Simulation summary

gas-phase oxidative-addition pathway from PtCl2(CO)2 + SiH4 to PtH(SiH3)Cl2(CO)2 / ωB97X-D3(BJ) / Hirshfeld charge on the Pt in the first reactant: 0.33 e / Si-H distance (reacting bond in the second reactant): 1.48 Å / Si-H Mayer bond order (reacting bond in the second reactant): 0.96 / Hirshfeld charge on the Si in the second reactant: 0.29 e
gas-phase oxidative addition Pt(CH3)2(cod) + HI → PtH(CH3)2(cod)I, cod: 1,5-cyclooctadiene / ωB97X-D3(BJ) / Hirshfeld charge on the Pt in the first reactant: 0.36 e / I-H distance (reacting bond in the second reactant): 1.61 Å / I-H Mayer bond order (reacting bond in the second reactant): 0.99 / Hirshfeld charge on the I in the second reactant: -0.06 e
the gas-phase oxidative addition Pt(CH3)2(cod) + HCl → PtH(CH3)2(cod)Cl, cod: 1,5-cyclooctadiene / ωB97X-D3(BJ) / Hirshfeld charge on the Pt in the first reactant: 0.36 e / Cl-H distance (reacting bond in the second reactant): 1.28 Å / Cl-H Mayer bond order (reacting bond in the second reactant): 0.99 / Hirshfeld charge on the Cl in the second reactant: -0.13 e
gas-phase oxidative-addition pathway from Pt(CH3)2 + N2H4 to Pt(CH3)2(NH2)2 / ωB97X-D3(BJ) / Hirshfeld charge on the Pt in the first reactant: 0.17 e / N-N distance (reacting bond in the second reactant): 1.42 Å / N-N Mayer bond order (reacting bond in the second reactant): 1.08 / Hirshfeld charge on the N at the reaction site in the second reactant: -0.23 e
gas-phase oxidative-addition pathway from PtCl2(CO) + NH3 to PtH(NH2)Cl2(CO) / ωB97X-D3(BJ) / Hirshfeld charge on the Pt in the first reactant: 0.41 e / N-H distance (reacting bond in the second reactant): 1.01 Å / N-H Mayer bond order (reacting bond in the second reactant): 1.00 / Hirshfeld charge on the N in the second reactant: -0.33 e
gas-phase oxidative addition Pt(acac)2 + NH3 → PtH(acac)2(NH2), acac: acetylacetonate / ωB97X-D3(BJ) / Hirshfeld charge on the Pt in the first reactant: 0.34 e / N-H distance (reacting bond in the second reactant): 1.01 Å / N-H Mayer bond order (reacting bond in the second reactant): 1.00 / Hirshfeld charge on the N in the second reactant: -0.33 e
the gas-phase oxidative addition Pt(CH3)2 + CH3CH2I → Pt(C2H5)(CH3)2I / ωB97X-D3(BJ) / Hirshfeld charge on the Pt in the first reactant: 0.17 e / C-I distance (reacting bond in the second reactant): 2.13 Å / C-I Mayer bond order (reacting bond in the second reactant): 1.03 / Hirshfeld charge on the C at the reaction site in the second reactant: -0.08 e